Gd(OH)Se (space group P2_1/m) was studied in DFT-r2SCAN, where its field gradient Vzz (Se) equals 2.66 ×10²¹ V/m² and its field gradient's asymmetry (Se) equals 0.60. SnTe2Se6 (space group C2/m) was studied in r2SCAN+rVV10, where its field gradient Vzz (Sn) equals -1.47 ×10²¹ V/m², its field gradient's asymmetry (Sn) equals 0.47, its field gradient Vzz (Te) equals 2.35 ×10²¹ V/m² and its field gradient's asymmetry (Te) equals 0.35. TlIF (space group P2_1/c) was studied in r2SCAN+rVV10, where its field gradient Vzz (Tl) equals 9.79 ×10²¹ V/m², its field gradient's asymmetry (Tl) equals 0.52, its field gradient Vzz (I) equals 124 ×10²¹ V/m², its field gradient's asymmetry (I) equals 0.06, its quadrupole coupling size (I) equals 2066 MHz and its highest NQR line (I) equals 620 MHz. Within r2SCAN+rVV10, CsGdMgSe3 (space group Cmcm) is found to have a field gradient Vzz (Cs) of 4.98 ×10²¹ V/m², a field gradient's asymmetry (Cs) of 0.03, a quadrupole coupling size (Cs) of 0.413 MHz, a highest NQR line (Cs) of 0.089 MHz, a field gradient Vzz (Gd) of 7.90 ×10²¹ V/m² and a field gradient's asymmetry (Gd) of 0.48. Within DFT-r2SCAN, SrCuZn2Ga (space group Imm2) is found to have a field gradient Vzz (Sr) of 1.98 ×10²¹ V/m², a field gradient's asymmetry (Sr) of 0.28, a quadrupole coupling size (Sr) of 14.6 MHz, a highest NQR line (Sr) of 2.42 MHz, a field gradient Vzz (Cu) of 1.56 ×10²¹ V/m² and a field gradient's asymmetry (Cu) of 0.01. Within r2SCAN+U, CuPt3O6 (space group Cmmm) is found to have a field gradient Vzz (Cu) of -18.6 ×10²¹ V/m², a field gradient's asymmetry (Cu) of 0.13, a quadrupole coupling size (Cu) of 99.0 MHz and a highest NQR line (Cu) of 49.6 MHz. Ca2MgZn7 (space group P-4m2) was studied in DFT-r2SCAN, where its field gradient Vzz (Ca) equals 1.21 ×10²¹ V/m², its field gradient's asymmetry (Ca) equals 0.42, its quadrupole coupling size (Ca) equals 1.19 MHz, its highest NQR line (Ca) equals 0.251 MHz, its field gradient Vzz (Mg) equals -0.60 ×10²¹ V/m² and its field gradient's asymmetry (Mg) equals 0.00. Y2Pt4InAl3 (space group P-4m2) was studied in DFT-r2SCAN, where its field gradient Vzz (Y) equals 6.05 ×10²¹ V/m², its field gradient's asymmetry (Y) equals 0.08, its field gradient Vzz (In) equals -4.42 ×10²¹ V/m², its field gradient's asymmetry (In) equals 0.00, its quadrupole coupling size (In) equals 82.6 MHz and its highest NQR line (In) equals 13.8 MHz. Sr2NiPoO6 (space group C2/m) was studied in r2SCAN+U, where its field gradient Vzz (Sr) equals -4.19 ×10²¹ V/m², its field gradient's asymmetry (Sr) equals 0.51, its quadrupole coupling size (Sr) equals 30.9 MHz, its highest NQR line (Sr) equals 5.04 MHz, its field gradient Vzz (Ni) equals 0.159 ×10²¹ V/m² and its field gradient's asymmetry (Ni) equals 0.57. Within r2SCAN+rVV10, C11H8N2S (space group P2_1) is found to have a field gradient Vzz (S) of 16.6 ×10²¹ V/m², a field gradient's asymmetry (S) of 0.56, a quadrupole coupling size (S) of 27.9 MHz and a highest NQR line (S) of 14.7 MHz. LaPdSn3 (space group I4mm) was studied in DFT-r2SCAN, where its field gradient Vzz (La) equals -0.71 ×10²¹ V/m², its field gradient's asymmetry (La) equals 0.00, its quadrupole coupling size (La) equals 3.54 MHz, its highest NQR line (La) equals 0.758 MHz, its field gradient Vzz (Pd) equals -1.81 ×10²¹ V/m² and its field gradient's asymmetry (Pd) equals 0.00. Fr2Cl13 (space group P-1) was studied in r2SCAN+rVV10, where its field gradient Vzz (Fr) equals -6.18 ×10²¹ V/m² and its field gradient's asymmetry (Fr) equals 0.96. YAu3Ga3 (space group P2_1/m) was studied in DFT-r2SCAN, where its field gradient Vzz (Y) equals 4.27 ×10²¹ V/m² and its field gradient's asymmetry (Y) equals 0.39. Within r2SCAN+U, Ta3Mo(PO4)6 (space group R3) is found to have a field gradient Vzz (Mo) of 0.46 ×10²¹ V/m², a field gradient's asymmetry (Mo) of 0.00, a quadrupole coupling size (Mo) of 0.244 MHz and a highest NQR line (Mo) of 0.073 MHz. Within DFT-r2SCAN, MnTa2Te4 (space group C2/m) is found to have a field gradient Vzz (Mn) of -2.25 ×10²¹ V/m², a field gradient's asymmetry (Mn) of 0.75, a quadrupole coupling size (Mn) of 17.9 MHz, a highest NQR line (Mn) of 4.95 MHz, a field gradient Vzz (Ta) of -6.80 ×10²¹ V/m² and a field gradient's asymmetry (Ta) of 0.37. KLi2NpBr6 (space group R3) was studied in r2SCAN+U, where its field gradient Vzz (K) equals 0.83 ×10²¹ V/m², its field gradient's asymmetry (K) equals 0.00, its quadrupole coupling size (K) equals 1.21 MHz and its highest NQR line (K) equals 0.603 MHz. Within DFT-r2SCAN, Nb3AlC2 (space group P6_3/mmc) is found to have a field gradient Vzz (Al) of -4.10 ×10²¹ V/m², a field gradient's asymmetry (Al) of 0.00, a quadrupole coupling size (Al) of 14.5 MHz, a highest NQR line (Al) of 4.36 MHz, a field gradient Vzz (C) of -0.17 ×10²¹ V/m² and a field gradient's asymmetry (C) of 0.00. Li2Sm2Ge3 (space group Cmcm) was studied in DFT-r2SCAN, where its field gradient Vzz (Li) equals -0.06 ×10²¹ V/m², its field gradient's asymmetry (Li) equals 0.51, its quadrupole coupling size (Li) equals 0.058 MHz and its highest NQR line (Li) equals 0.030 MHz. Co2Mn3S8 (space group C2/m) was studied in DFT-r2SCAN, where its field gradient Vzz (Co) equals 1.43 ×10²¹ V/m², its field gradient's asymmetry (Co) equals 0.08, its quadrupole coupling size (Co) equals 14.5 MHz and its highest NQR line (Co) equals 3.10 MHz. ZnCoF5 (space group P-1) was studied in r2SCAN+U, where its field gradient Vzz (Zn) equals 3.17 ×10²¹ V/m², its field gradient's asymmetry (Zn) equals 0.29, its quadrupole coupling size (Zn) equals 9.34 MHz and its highest NQR line (Zn) equals 2.76 MHz. HfTi2Al2 (space group P4/mbm) was studied in DFT-r2SCAN, where its field gradient Vzz (Hf) equals 2.96 ×10²¹ V/m², its field gradient's asymmetry (Hf) equals 0.00, its quadrupole coupling size (Hf) equals 241 MHz, its highest NQR line (Hf) equals 51.7 MHz, its field gradient Vzz (Ti) equals -4.27 ×10²¹ V/m² and its field gradient's asymmetry (Ti) equals 0.29. ZrTi2InN (space group P4/mmm) was studied in DFT-r2SCAN, where its field gradient Vzz (Zr) equals -10.5 ×10²¹ V/m², its field gradient's asymmetry (Zr) equals 0.06, its quadrupole coupling size (Zr) equals 44.7 MHz, its highest NQR line (Zr) equals 13.4 MHz, its field gradient Vzz (Ti) equals -7.81 ×10²¹ V/m² and its field gradient's asymmetry (Ti) equals 0.47. Within DFT-r2SCAN, ZrTi2Al3 (space group Cmmm) is found to have a field gradient Vzz (Zr) of 2.98 ×10²¹ V/m², a field gradient's asymmetry (Zr) of 0.18, a quadrupole coupling size (Zr) of 12.7 MHz, a highest NQR line (Zr) of 3.78 MHz, a field gradient Vzz (Ti) of 1.78 ×10²¹ V/m² and a field gradient's asymmetry (Ti) of 0.15. YNi2Sn3 (space group I4/mmm) was studied in DFT-r2SCAN, where its field gradient Vzz (Y) equals 0.58 ×10²¹ V/m² and its field gradient's asymmetry (Y) equals 0.00.